- Zr6N6Te2S [P-31m]: PBEsol (remark: doubtful: the cell and its end members may not have kept one structure) excess enthalpy over a mechanical mixture of P-3m1 Zr2N2Te and P-3m1 Zr2N2S 41.34 meV per atom